orthorhombic iron cobalt nickel boride (Fe3Co4NiB4) (Cmm2) / DFT-HSE06 / density of states within about 0.4 eV of the Fermi level: 0.227 states/eV per atom / spin polarisation near the Fermi level: -4.43 % / largest spin moment on one atom: 2.938 μB